According to r2SCAN+rVV10//rev-vdW-DF2, CH$_2$OH* → HCHO* + H* on W(110) (remark: not checked against measurements) has a reaction energy with each species adsorbed separately of -1.45 eV.
At the r2SCAN+rVV10 level, the etch step (*Ge)SiF3 + F(g) → *Ge• + SiF4(g) (F• breaking the last Si-Ge back bond, from the Si side; once the site has reacted with 2 F2; Ge in place of three of the site's Si neighbours) on Si(100)-(2×1) passivated with one F per dimer atom (two per dimer) (A = 1.18 nm² per surface cell) (remark: not checked against measurements) shows a reaction energy from the separated reactants to the separated products of -4.32 eV, a reaction energy before product desorption, relative to the separated reactants of -4.85 eV and an energy change on desorption of the gaseous product of 0.53 eV.
At the rev-vdW-DF2 level, the reaction Mo((CH3)3CNH)(NH)* → Mo((CH3)3CN)(NH)* + H* on Mo/N-terminated β-Mo2N(001) (remark: this method puts whole depositions too far uphill; the program warned about an electronic state) shows a reaction energy with each species adsorbed separately of -0.45 eV.
At the RPBE//rev-vdW-DF2 level, the reaction Ti(N(CH3)2)(NH3)(Cp)* → Ti(NH3)(Cp)* + N(CH3)2* on N/Ti-terminated TiN(100) (remark: this method puts whole depositions too far uphill) shows a reaction energy with each species adsorbed separately of 0.57 eV.
At the r2SCAN+rVV10 level, the reaction O-H* + HfCp(OMe)3 → O-Hf(C5H5)(OMe)2* + MeOH (HfCp(OMe)3 = (cyclopentadienyl)trimethoxohafnium) on amorphous SiO2 with 4.1 OH per nm² (1.45 nm² cell) (remark: not checked against measurements; one patch of a glass that a learned potential made; the slab has a lower form) shows a reaction energy before product desorption, relative to the separated reactants of -1.77 eV, a reaction energy from the separated reactants to the separated products of -1.13 eV and a gaseous product desorption energy of 0.64 eV.
At the RPBE//rev-vdW-DF2 level, the reaction CH$_2$C(O)O* + O* → CHC(O)O* + OH* on the Mo(110) surface (remark: not checked against measurements) shows a reaction energy with each species adsorbed separately of 0.98 eV.
At the rev-vdW-DF2//r2SCAN+rVV10 level, the reaction Ru(dmbd)(CO)3 → Ru(dmbd)(CO)2* + CO (Ru(dmbd)(CO)3 = tricarbonyl(2,3-dimethylbutadiene)ruthenium) on amorphous Al2O3 with 7.2 OH per nm² (1.11 nm² cell) (remark: not checked against measurements; one patch of a glass that a learned potential made; the slab has a lower form) shows a reaction energy before product desorption, relative to the separated reactants of 0.30 eV, a reaction energy from the separated reactants to the separated products of 0.44 eV and a gaseous product desorption energy of 0.14 eV.
At the r2SCAN+rVV10//rev-vdW-DF2 level, the reaction Co(iPr-amd)2* → Co(iPr-amd)* + iPr-amd* on Al/Co-terminated CoAl(110) (iPr-amd: N,N'-diisopropylacetamidinate) (remark: this method puts whole depositions too far uphill; the energy of spin polarization is rev-vdW-DF2's; the program warned about an electronic state; may be off by tenths of an eV, from the treatment of spin; may be bound too weakly, as this method favours another spin; the slab's lower magnetic state isn't used) shows a reaction energy with each species adsorbed separately of -1.50 eV.
At the r2SCAN+rVV10 level, the etch step HCl(g) → Cl (held as an anion, near the surface but with no covalent bond to it) + H (on 1 O) (HCl splitting its H-Cl bond, starting over Ga and O) on amorphous InGaZnO$_4$ with an OH coverage of 6.9 nm⁻² (A = 1.16 nm² per surface cell) (remark: not checked against measurements; one patch of a glass that a learned potential made; the surface is metastable, as it has a lower form) shows a reaction energy ΔE$_r$ from the isolated reactants to the product of -1.09 eV.
At the optB88-vdW//r2SCAN+rVV10 level, the reaction Mo(MeCp)(CO)2(NO) → Mo(MeCp)(CO)(NO)* + CO (Mo(MeCp)(CO)2(NO) = dicarbonyl(methylcyclopentadienyl)(nitrosyl)molybdenum) at a full inhibitor layer of acetylacetone (enol) (bound by Hacac + NH2* → C5H7O2* + NH3; 3.4 per nm²), less one molecule per cell, on amorphous Si$_3$N$_4$ surface with 4.3 NH$_2$ nm⁻² and 4.3 NH nm⁻² (slab cell with a surface area of 1.16 nm²) (remark: not checked against measurements; its edge-sharing tetrahedra may be unusually reactive; one patch of a glass that a learned potential made; the slab has a lower form) shows a reaction energy before product desorption, relative to the separated reactants of 0.86 eV and a reaction energy from the separated reactants to the separated products of 1.15 eV.
According to r2SCAN+rVV10//rev-vdW-DF2, the reaction Mo(CH3NCH2)(N(CH3)2)3* → Mo(N(CH3)2)3* + CH3NCH2* on Si-terminated tetragonal MoSi2(112) (remark: this method puts whole depositions too far uphill) has a reaction energy with each species adsorbed separately of -2.02 eV.
According to HSE06-D3(BJ)//r2SCAN+rVV10, the reaction [C4H10O3P]H* + MoCl5 → [C4H10O3P]MoCl4* + HCl at a full inhibitor layer of butylphosphonic acid (bound by BuPO3H2 + OH* → PC4H10O3* + H2O; 4.5 per nm²), less one molecule per cell, on hydroxylated ($\bar{1}$11) surface of monoclinic ZrO$_2$, with 4.5 bridging OH groups per nm² (slab cell with a surface area of 1.33 nm²) (remark: not checked against measurements; a chelated product may be lower; the reference layer relaxed to a lower form; the separated products may be too high) has a reaction energy from the separated reactants to the separated products of -0.19 eV.
According to RPBE//rev-vdW-DF2, SiHN(C(CH$_3$)(NCH$_3$))(CH$_3$)* → Me-amd* + SiH* on the Rh(111) surface (Me-amd: N,N'-dimethylacetamidinate) (remark: not checked against measurements) has a reaction energy with each species adsorbed separately of -0.24 eV.
According to r2SCAN+rVV10, the etch step *Hf + *OH + HCl(g) → *Hf-Cl + H2O(g) (HCl turning OH into H2O) on aminated monoclinic HfO$_2$(001) with bridging NH$_2$ at 3.8 per nm² and bridging OH at 3.8 per nm² (A = 1.06 nm² per surface cell) (remark: not checked against measurements; other bonds change too; the surface is metastable, as it has a lower form) has a reaction energy from the separated reactants to the separated products of 0.80 eV, a reaction energy before product desorption, relative to the separated reactants of -1.43 eV and an energy change on desorption of the gaseous product of 2.23 eV.
At the rev-vdW-DF2 level, the reaction Ni(Me-amd)* → Ni* + Me-amd* on Si-terminated NiSi2(111) (Me-amd: N,N'-dimethylacetamidinate) (remark: this method puts whole depositions too far uphill) shows a reaction energy with each species adsorbed separately of 0.41 eV.
At the rev-vdW-DF2 level, the reaction CH$_3$N(CH$_3$)CH$_2$C(CH$_2$)O* + O* → CH$_3$N(CH$_2$)CH$_2$C(CH$_2$)O* + OH* on the Cu(111) surface (remark: not checked against measurements) shows a reaction energy with each species adsorbed separately of 0.16 eV.
At the r2SCAN+rVV10//rev-vdW-DF2 level, the splitting of surface-bound SiO into adsorbed oxygen and silicon atoms on Ru(10$\bar{1}$5) (remark: not checked against measurements) shows a reaction energy with each species adsorbed separately of -0.21 eV.
At the RPBE//rev-vdW-DF2 level, the reaction Ti(CH3CH(CH3)O)4* → Ti(CH3CH(CH3)O)3(CH3C(CH3)O)* + H* on Al-terminated Al3Ti(110) (remark: this method puts whole depositions too far uphill) shows a reaction energy with each species adsorbed separately of 0.74 eV.
At the optB88-vdW//rev-vdW-DF2 level, CCHCHCHCHC(ads) → CCHCHCHCC(ads) + H(ads) on TiSi(210) (Si termination, b < c < a setting) (remark: not checked against measurements) shows a reaction energy with each species adsorbed separately of 0.51 eV.
At the HSE06-D3(BJ)//r2SCAN+rVV10 level, the reaction SiCl2(g) → SiCl2* (addition to dangling bonds; the Si atom bridges the two sites) at two bonded surface atoms (bare Si and bare C) on otherwise H-passivated 4H-SiC(11$\bar{2}$0) (lateral cell area of 1.07 nm²) (remark: not checked against measurements) shows an overall reaction energy, from the separated reactants to the product of -2.42 eV.
At the optB88-vdW//rev-vdW-DF2 level, CCC* → C2* + C* on Ir(211) (remark: not checked against measurements) shows a reaction energy with each species adsorbed separately of -0.70 eV.
At the RPBE//rev-vdW-DF2 level, AlClI$_2$(ads) → AlI$_2$(ads) + Cl(ads) on NiAl(110) with mixed Al/Ni termination (remark: this method puts whole depositions too far uphill; a pose with a barely broken bond is lower) shows a reaction energy with each species adsorbed separately of 0.29 eV.
According to r2SCAN+rVV10, the reaction O-H* + Mo(NMe2)4 → O-Mo(NMe2)3* + HNMe2 (Mo(NMe2)4 = tetrakis(dimethylamido)molybdenum) on amorphous MoO$_3$ with 4.1 OH/nm² (model of the native oxide on Mo) (slab cell with a surface area of 1.46 nm²) (remark: not checked against measurements; its electronic state is in doubt; one patch of a glass that a learned potential made) has a reaction energy from the separated reactants to the separated products of -3.17 eV.
At the optB88-vdW//rev-vdW-DF2 level, the reaction SiCl2OH* → SiCl2* + OH* on Ru/Si-terminated CsCl-type RuSi(110) (remark: not checked against measurements) shows a reaction energy with each species adsorbed separately of 0.69 eV.
At the r2SCAN+rVV10 level, the reaction Ge-S + H2O → Ge-OH + H-S of one molecule with one Ge-S bond in amorphous GeS2 (at one 2.15 Å bond picked for a low transition state, with the attacked Ge bonded to 3 S, and the leaving S to 2 Ge at an angle of 105° to the bond) (remark: this method missed its lab check on reaction energies; a learned potential made the glass; the attacked bond doesn't fully break) shows a ΔE$_r$ with respect to the isolated gas molecule and the empty glass host (exothermic if < 0) of -0.81 eV.
According to rev-vdW-DF2, HCO* → CO* + H* on the Si/Ti-terminated C54-TiSi$_2$(131) surface (lattice parameters a < b < c) (remark: not checked against measurements) has a reaction energy with each species adsorbed separately of 0.26 eV.
According to rev-vdW-DF2//r2SCAN+rVV10, the reaction SiH2* → Si* + H2(g) (elimination from an adsorbed fragment; the group's H leaves with one of its own H atoms) bridging neighbouring atoms of two dimers in one row (Ge and Ge) on otherwise hydrogen-terminated Ge(001) 2x1 surface (lateral cell area of 2.56 nm²) (remark: not checked against measurements) has a reaction energy ΔE$_r$ to the isolated products of 1.04 eV, a reaction energy to the adsorbed products, before desorption of 1.02 eV and a ΔE$_{des}$ of the gaseous product of 0.02 eV.
At the optB88-vdW//rev-vdW-DF2 level, the reaction Pt(MeCp)* → Pt* + (MeCp)* on Si-terminated PtSi(011) (axes b < a < c) (remark: this method puts whole depositions too far uphill) shows a reaction energy with each species adsorbed separately of 0.35 eV.
According to r2SCAN+rVV10//rev-vdW-DF2, CH$_3$C(O)CHCCH$_2$(ads) → CH$_3$CCHCCH$_2$(ads) + O(ads) on Al$_3$Sc(111) with mixed Al/Sc termination (remark: not checked against measurements) has a reaction energy with each species adsorbed separately of -1.53 eV.
According to r2SCAN+rVV10, the reaction H* + H* → H2(g) (recombinative desorption) at neighbouring atoms of two dimers in one row (Si-H and Ge-H) on H-covered Si(001)-2×1 (2.36 nm² cell) (remark: not checked against measurements) has a reaction energy ΔE$_r$ to the isolated products of 2.01 eV, a reaction energy to the adsorbed products, before desorption of 1.97 eV and a ΔE$_{des}$ of the gaseous product of 0.05 eV.
According to rev-vdW-DF2, the Al(C$_2$H$_5$)$_3$F + IrF$_5$ → Al(C$_2$H$_5$)$_2$F + Ir(C$_2$H$_5$)F$_5$ reaction with all species adsorbed on Al/Ir-terminated IrAl(110) (remark: this method puts whole depositions too far uphill; a bond is so stretched that an adsorbate may be little more than its pieces) has a reaction energy with each species adsorbed separately of 0.37 eV.
At the RPBE//rev-vdW-DF2 level, the reaction HCN* → CH* + N* on Si-terminated Mo3Si(110) (remark: not checked against measurements) shows a reaction energy with each species adsorbed separately of -0.01 eV.